amorphous GaZnO_x (Ga/Zn = 1/2), O atom (of a hydroxyl; neighbours Zn at 2.01 Å (which has 4 O), Zn at 2.04 Å (4 O), Zn at 2.05 Å (4 O); H at 0.969 Å; 0.97 Å from the defect) at interstitial H (charge +1; as a hydroxyl; nearest metals Zn at 2.4 Å, Zn at 2.5 Å, Zn at 2.6 Å, Zn at 3.2 Å and Zn at 3.2 Å), broadened by 1 eV, energy scale aligned to the experimental peak of ZnO
functional: r²SCAN with half a core hole
remark: not checked against measurements; a learned potential made the glass
oxygen K-edge photoabsorption cross section at peak 1 of 3: 1.43 Mb
oxygen K-edge photoabsorption cross section at peak 2 of 3: 0.84 Mb
σ_abs at the 3rd of 3 O K-edge peaks: 0.68 Mb

In-Ga-Zn oxide (amorphous, 4:2:3 metal atomic ratio), O atom (bonded to 3 In; 3.15 Å from the defect) at an O vacancy (charge 0; the missing O was bonded to 2 In and 1 Zn; nearest metals In at 1.8 Å, Zn at 2.0 Å, In at 2.1 Å, In at 3.5 Å and Ga at 3.5 Å)
functional: HSE06 on r²SCAN geometries
remark: such values missed their lab check; a learned potential made the glass; the sign means little, as η is near 1
¹⁷O quadrupole coupling C_Q (eQV_zz/h): 3.46 MHz

amorphous InGaO_x (In/Ga = 1/1), O atom (bonded to 3 In at 2.06 to 2.14 Å), defect-free, melt-quenched sample 8
functional: r²SCAN
remark: such values missed their lab check; a learned potential made the glass
¹⁷O quadrupole coupling C_Q (eQV_zz/h): 6.02 MHz
electric field gradient asymmetry parameter: 0.42

diamond cubic elemental silicon (Fd-3m), substitutional boron atom complexed with a substitutional selenium atom, charge 0, spin 1/2, about Cs symmetry, nucleus: Si with 4 Si at 2.36 Å, 8.07 Å from the atom with the most spin, mean of 2 alike
functional: r²SCAN on HSE06 geometries
remark: probably depends on the cell's size; the isotropic part lacks core polarization
A_iso(²⁹Si): -13.3 MHz
²⁹Si anisotropic hyperfine parameter b (with A∥ = a + 2b): -0.37 MHz

breakdown of Mo(PF3)6* into Mo(PF3)5* and PF3* on an Mo(110) surface carrying a preadsorbed H layer of 4.6 atoms per nm², slab cell with a surface area of 1.75 nm²
functional: harmonic transition-state theory on rev-vdW-DF2
remark: this method missed its lab check on clean surfaces' barriers; a ligand is bound by another atom than usual; only an estimate, as no saddle converged; may be too fast, as any rise to the separated fragments isn't counted
decadic logarithm of the forward rate coefficient in s⁻¹ at 200 °C: 9.1
decadic logarithm of the forward rate coefficient in s⁻¹ at 300 °C: 9.6
decadic logarithm of the forward rate coefficient in s⁻¹ at 400 °C: 9.9

reaction Co(tmeda)Cl2* → Co(CH3N(CH2)CH2CH2N(CH3)CH3)Cl2* + H* on Co/Si-terminated CoSi(100) precovered with 14.1 Si per nm², 1.56 nm² cell, tmeda: tetramethylethylenediamine
functional: harmonic transition-state theory on RPBE//rev-vdW-DF2
remark: the surface itself rearranges; may be too fast, as any rise to the separated fragments isn't counted
log10 of the reaction probability per gas-surface collision at 300 °C: -16.7

layer of Ru adatoms on the (110) surface of RuAl with mixed Al-Ru termination, slab cell with a surface area of 1.01 nm²
functional: optB88-vdW//rev-vdW-DF2
remark: not checked against measurements; lies above a mixture of thinner and denser layers in rev-vdW-DF2; the program warned about an electronic state
mean formation energy per adsorbate under Ru-rich conditions (μ_Ru of the bulk solid) at 5.9 nm⁻²: 0.94 eV
mean formation energy per adsorbate under Ru-rich conditions (μ_Ru of the bulk solid) at 7.9 nm⁻²: 0.81 eV

wurtzite GaN (P63mc), Li on Ga's site next to Sc on Ga's site, charge 0, spin 1, about Cs symmetry, nucleus: Ga with 4 N at 1.89 to 1.97 Å, 3.29 Å from the atom with the most spin, mean of 2 alike
functional: HSE
⁶⁹Ga nuclear quadrupole coupling eQV_zz/h: -14.6 MHz
asymmetry parameter η: 0.52
Voronoi spin population of the atom: -0.001 electrons
s-projected spin magnetization within the atom's PAW sphere: -0.001 electrons
Np↑ − Np↓ in the atom's PAW sphere: -0.001 electrons
Nd↑ − Nd↓ in the atom's PAW sphere: 0.001 electrons

W2N (ditungsten nitride) (I4_1/amd), freestanding nanowire (growth direction [110], diameter 0.48 nm), longitudinal transport at 300 K, one 9-atom W6N3 unit per period
functional: PBEsol on rescaled r²SCAN geometries
remark: not checked against measurements; partly reconstructed from the ideal cut; functionals differ widely on its moments
ballistic conductance for a Fermi level shift of -0.2 eV: 1.72 G₀
ballistic conductance for a Fermi level shift of -0.1 eV: 1.06 G₀
ballistic conductance for a Fermi level shift of +0.1 eV: 1.27 G₀
ballistic conductance for a Fermi level shift of +0.2 eV: 0.261 G₀

In-Ga-Zn oxide (amorphous, 2:2:1 metal atomic ratio), hydroxyl's O at interstitial H (charge +1)
functional: r²SCAN with a full core hole
remark: such values missed their lab check; a learned potential made the glass; some sites include a lasting rearrangement of the glass
ΔE_onset at the O K absorption edge (same atom, with defect minus without), mean over the 3 sites with 2 In + 1 Ga coordination: 2.00 eV
ΔE_onset at the O K absorption edge (same atom, with defect minus without), mean over the 4 sites with 2 In + 1 Zn coordination: 2.05 eV
average defect-induced shift in the absorption onset of the O K edge, same atom with and without the defect, for the 4 absorbing sites bonded to 3 In: 1.82 eV
ΔE_onset at the O K absorption edge (same atom, with defect minus without), mean over the 5 sites with 1 In + 1 Ga coordination: 1.26 eV
per-atom defect-induced shift of the O K-edge onset, averaged over the 4 O sites coordinated by 1 In, 1 Ga and 1 Zn: 2.01 eV
ΔE_onset at the O K absorption edge (same atom, with defect minus without), mean over the 3 sites with 1 In + 1 Zn coordination: 1.71 eV

breaking by water, helped by NH3, of the Si-Si bond of an edge Si(OH)2-Si on a ten-atom silicon cage capped with H (a (100)-face cluster model of silicon), in aqueous solution, 3 additional explicit H₂O, etchant at 1 mol L⁻¹, associative reaction path
functional: ωB97M-V/SMD//B3LYP-D4
remark: this method missed its lab check
gas-phase electronic energy term in the Gibbs free energy barrier ΔG‡ at 25 °C: -28.3 kJ mol⁻¹
continuum solvation contribution to the Gibbs energy of activation at 25 °C: 7.8 kJ mol⁻¹
contribution of the zero-point energy change to the free energy of activation at 25 °C: 5.6 kJ mol⁻¹
thermal enthalpy component of the free energy barrier at 25 °C: -3.5 kJ mol⁻¹
−TΔS‡ at 25 °C: 65.1 kJ mol⁻¹

gas-phase dissociation SnCl3(SMe)⁺ → SnCl3 + SMe⁺ (rearranged)
functional: ωB97M-V//ωB97X-D3(BJ)
remark: not checked against measurements
ΔE_diss(0 K): 1.24 eV

HF2⁻-mediated Si–N bond breaking in the Si(NH2)2(OH)-NHSiH3 cluster model of silicon nitride in water, A-type (associative) path, +1 explicit H2O, 1 M etchant
functional: ωB97M-V/C-PCM//B3LYP-D4
remark: this method missed its lab check; with so few waters the separated reactants lie too high, so the etchant seems too reactive
Gibbs energy of the third reaction intermediate (adduct) minus the summed Gibbs energies of the individual reactants at 25 °C: 61.9 kJ mol⁻¹
Gibbs free energy change at 25 °C on going from the separated reactants to transition state 4 (breaking of the Si-N bond): 63.9 kJ mol⁻¹
relative Gibbs energy of the post-reaction complex (25 °C, separated reactants as zero): -24.8 kJ mol⁻¹

Al(CH2CHCH2)(C2H5)(ads) → Al(CH2CHCH2)(ads) + C2H5(ads) on NiAl(100) with Al termination
functional: optB88-vdW//rev-vdW-DF2
remark: this method puts whole depositions too far uphill
ΔE_rxn (species adsorbed separately): -0.16 eV

amorphous InGaZnO4 network, reaction In-O + HBr → In-Br + H-O of one molecule with one In-O bond, at one 2.19 Å bond picked for a low transition state, with the attacked In bonded to 6 O, and the leaving O to 1 Zn and 3 In at angles of 93°, 98° and 128° to the bond, before the molecule comes
functional: r²SCAN+rVV10
remark: a learned potential made the glass
atoms-in-molecules (AIM) charge on the In undergoing attack: 1.95 e
leaving O Bader charge: -1.28 e

luzonite-type Ga3AlAs4, hydrogen at the arsenic position, atomically ordered alloy, each species in equilibrium with its pure elemental phase
functional: HSE
remark: not checked against measurements
defect formation energy E^f for a mid-gap Fermi level: 3.39 eV
stable charge state q at midgap EF: 0.00 e
formation energy E_f of the defect with charge +2 for a Fermi level at the top of the valence band: 2.01 eV
formation energy E_f of the defect with charge 0 for a Fermi level at the top of the valence band: 3.39 eV
formation energy E_f of the defect with charge -2 for a Fermi level at the top of the valence band: 5.79 eV

AlSb (aluminium antimonide) (F-43m), gold at the aluminum position
functional: r²SCAN+rVV10 with HSE06 band edges
zero-phonon line energy E_ZPL for capture of a hole by the defect with charge -2: 1.00 eV
relaxation energy E_rel (hole capture, initial charge -2): 0.10 eV
average phonon energy ⟨ħω⟩ for hole trapping at a defect of charge -2: 30 meV
S (Huang–Rhys, lower bound) for h⁺ capture at q = -2: 3.4
classical activation barrier to radiationless hole capture at a centre of charge -2: 1.99 eV
full width at half maximum of the emission band at 300 K for hole capture at charge -2: 0.18 eV

slab of Ge(111) whose top-layer atoms are each capped with one H, etch step (*Ge)SiH2(OH) + HCl(g) → *GeH + SiH2Cl(OH)(g) (HCl breaking the last Si-Ge back bond), A_cell = 1.25 nm²
functional: r²SCAN+rVV10
newly formed Ge–H bond distance in the product state: 1.54 Å

reaction Ti(N(CH3)2)2Cl2* + SiH3* → Ti(N(CH3)2)2Cl* + SiH3Cl* on Si/Ti-terminated Ti5Si3(0001)
functional: rev-vdW-DF2
remark: this method puts whole depositions too far uphill; the program warned about an electronic state
ΔE_rxn (species adsorbed separately): 0.13 eV

the reaction SiH3CH3* → CH3* + SiH3* on Si-terminated tetragonal MoSi2(112) precovered with 19.4 Mo per nm², 1.24 nm² cell
functional: r²SCAN+rVV10//rev-vdW-DF2
remark: the same calculation in rev-vdW-DF2 missed its lab check on clean surfaces' barriers
ETS relative to the gas-phase reactant: -2.05 eV

cubic gallium monophosphide, magnesium at the gallium position complexed with a vacant phosphorus site, energetically preferred configuration in each charge state
functional: r²SCAN
remark: not checked against measurements
lowest principal value of the force dipole tensor at defect charge q = -2, Fermi level at the top of the valence band (positive when it dilates the crystal): -14.5 eV
intermediate principal value of the elastic dipole tensor (positive = expansive) for charge state -2, Fermi level at the VBM: -11.5 eV
largest principal value of the elastic dipole tensor in charge state -2 with the Fermi level at the VBM (positive for lattice expansion): 1.7 eV

reconstructed amorphous Si3N4 containing F and NH, after substituting 3 F for each of 1.7 N per nm², reaction N(surface) + 3 HF(g) → 3 F(surface) + NH3(g), 1.16 nm² slab cell
functional: RPBE//r²SCAN+rVV10
remark: not checked against measurements; a rebuilt layer, which a real surface needn't reach; its edge-sharing tetrahedra may be unusually reactive; one patch of a glass that a learned potential made
mean energy change of the reaction on going from 0.9 nm⁻² to this coverage: -4.29 eV

hydroxylated monoclinic HfO2(-111), with 2.3 terminal OH and 2.3 bridging OH per nm², band of the Hf-O stretch of OH bonded to Al and Hf (one mode per cell) at the reacting site after the step O-H* + AlMe3 → O-AlMe2* + CH4, 1.3 nm² cell
functional: r²SCAN+rVV10
remark: the product may have lower forms
average length of the stretching bonds: 2.170 Å
bond-parallel Cartesian force constant k∥ between the two bonded atoms: 5.7 eV/Å²

Al2O3/SiO2/Si(001), O atom (bonded to 2 Si at 1.63 to 1.66 Å with an angle of 133°; 3.6 Å from the defect's centre; 0.8 Å into the amorphous SiO2 from the Si/SiO2 interface at the channel's upper face) at a Si dangling bond (backed by three Si) (charge 0; spin moment 1 μB; 0.5 Å into the Si from the Si/SiO2 interface at the channel's upper face) in a stack
functional: HSE
remark: one small model of the interface
O IAO charge (ground state): -0.90 e

amorphous In-Ga-Zn oxide (In:Ga:Zn = 1:4:1), O atom (bonded to 3 Ga; 2.29 Å from the defect) at interstitial H (charge +1; as a hydroxyl; nearest metals Ga at 2.4 Å, Ga at 2.4 Å, Ga at 2.8 Å, Zn at 2.9 Å and Ga at 3.0 Å)
functional: r²SCAN
remark: such values missed their lab check; a learned potential made the glass
¹⁷O quadrupole coupling C_Q (eQV_zz/h): 4.92 MHz
electric field gradient asymmetry parameter: 0.86

nonpolar o-phase (Pbcn) Hf0.5Zr0.5O2 (100) film with 6 layers of metal ions and vacuum on both sides, Miller indices referred to a 4.9 × 5.7 × 5.2 Å cell, alternating Hf and Zr planes, 1 H2O adsorbed per 30 Å² cell on each surface
functional: one-shot HSE06 on r²SCAN+rVV10 orbitals and geometries
remark: the same calculation in r2SCAN+rVV10 missed its lab check; the bare film is only metastable
integral adsorption energy per H2O, starting from the uncovered film (negative for exothermic uptake): -1.791 eV

Al3Zr (zirconium trialuminide) (I4/mmm), unsupported 0.83-nm-thick nanosheet with (101) faces, made, D0_23 structure, 17-layer slab, both surfaces Al-terminated, cut plane 0.49 Å above the next Al layer
functional: PBEsol on rescaled r²SCAN geometries
g(EF), electronic density of states per atom at the Fermi level: 0.637 states/(eV atom)

bare Pt(111) surface, Ti atom (in C6H18N3Ti; bonded to 3 N, and to 3 Pt of the surface) of the adsorbed product of the step Ti(NMe2)4 → Ti(NMe2)3* + NMe2*, adsorbed at a surface density of 0.94 × 10¹⁴ per cm²
functional: r²SCAN on r²SCAN+rVV10 geometries
remark: the program warned about the relaxation's electronic state; the product may have lower forms
Bader charge on Ti in the ground state: 1.88 e
net Bader charge of the core-ionized titanium atom, core-hole charge included: 1.52 e
Bader electron gain ΔN of the adsorbate in response to core ionization (overestimates the transferred charge): 1.13

one V atom on free-standing monolayer 1H-MoSe2 with O in place of one Se of the upper face, at its deepest site
functional: r²SCAN+rVV10
remark: a lower state that displaces an atom of the sheet isn't counted
signed height from the midplane of the layer, positive above: 2.05 Å
Bader charge on the V atom: 1.18 e
Hirshfeld spin moment of V: 2.20 Bohr magnetons
total spin moment M_tot: 3 Bohr magnetons
minimum V–O distance: 1.77 Å
minimum V–Mo distance: 2.50 Å

sinoite (disilicon dinitride oxide), boron at the silicon position complexed with phosphorus at the silicon position, charge +1, spin 1/2, about C1 symmetry, nucleus: O with 1 B at 1.43 Å and 1 Si at 1.62 Å, 2.47 Å from the atom with the most spin
functional: PBEsol on HSE06 geometries
remark: not fully relaxed
isotropic hyperfine interaction with the oxygen-17 nucleus: -3.16 MHz
¹⁷O anisotropic hfi parameter (A∥ − a)/2: -11.4 MHz
¹⁷O quadrupole coupling constant: -6.07 MHz
Voronoi spin population of the atom: 0.069 electrons

loss of one Cl atom from adsorbed IrCl(CO)3 to the Ir(111) surface, leaving Ir(CO)3* and Cl*, at a C2H5 precoverage of 3.9 per nm², slab cell with a surface area of 1.03 nm²
functional: harmonic transition-state theory on RPBE//rev-vdW-DF2
remark: the layer rearranges into a higher form than its reference, and a lower one may exist; an adsorbed state may be short-lived; it may split as it lands; the saddle has no imaginary mode on a rigid slab; may be too fast, as any rise to the separated fragments isn't counted; the reactant is unbound in this method, so this means little
decadic logarithm of the forward rate coefficient in s⁻¹ at 200 °C: 10.6
decadic logarithm of the forward rate coefficient in s⁻¹ at 300 °C: 11.0
decadic logarithm of the forward rate coefficient in s⁻¹ at 400 °C: 11.2

α-cristobalite SiO2(101) with 4.9 single silanols per nm², band of the torsion of OH bonded to Si (one mode per cell) at the reacting site after the step O-H* + Hf(NEt2)4 → O-Hf(NEt2)3* + HNEt2, 1.6 nm² cell
functional: r²SCAN+rVV10
remark: not checked against measurements; the product may have lower forms
infrared intensity per cell for polarization perpendicular to the surface: 0.0 km/mol